We ran DFT-r2SCAN on Mn2Ni3Ge (No. 166) and found that its imaginary part of the interband dielectric function at 3 eV is 15 and its imaginary part of the interband dielectric function at 5 eV is 6.8.
We ran DFT-r2SCAN on FeCo2Ni (No. 119) and found that its imaginary part of the interband dielectric function at 3 eV is 18 and its imaginary part of the interband dielectric function at 5 eV is 4.9.
When PtInGa4 (P21/m) is calculated with DFT-r2SCAN, the imaginary part of the interband dielectric function at 0.5 eV is 86, the imaginary part of the interband dielectric function at 0.75 eV is 81, the imaginary part of the interband dielectric function at 1 eV is 74, the imaginary part of the interband dielectric function at 1.25 eV is 61, the imaginary part of the interband dielectric function at 1.5 eV is 48 and the imaginary part of the interband dielectric function at 2 eV is 30.
We ran r2SCAN+rVV10 on ZnSc2Te4 (No. 227) and found that its imaginary part of the interband dielectric function at 0.5 eV is 0.84, its imaginary part of the interband dielectric function at 0.75 eV is 0.38, its imaginary part of the interband dielectric function at 1 eV is 0.53, its imaginary part of the interband dielectric function at 1.25 eV is 0.75, its imaginary part of the interband dielectric function at 1.5 eV is 1.7 and its imaginary part of the interband dielectric function at 2 eV is 11.
We ran DFT-r2SCAN on HfRh4In3 (I4/mmm) and found that its imaginary part of the interband dielectric function at 0.5 eV is 24, its imaginary part of the interband dielectric function at 0.75 eV is 17, its imaginary part of the interband dielectric function at 1 eV is 22, its imaginary part of the interband dielectric function at 1.25 eV is 22, its imaginary part of the interband dielectric function at 1.5 eV is 17 and its imaginary part of the interband dielectric function at 2 eV is 22.
When PrGa6 (No. 125) is calculated with DFT-r2SCAN, the imaginary part of the interband dielectric function at 3 eV is 25 and the imaginary part of the interband dielectric function at 5 eV is 5.8.
When LaAcTh2Sb4 (No. 10) is calculated with r2SCAN+rVV10, the imaginary part of the interband dielectric function at 3 eV is 13 and the imaginary part of the interband dielectric function at 5 eV is 9.5.
When Ca4Ag3Zn (No. 25) is calculated with DFT-r2SCAN, the imaginary part of the interband dielectric function at 3 eV is 2.9 and the imaginary part of the interband dielectric function at 5 eV is 2.7.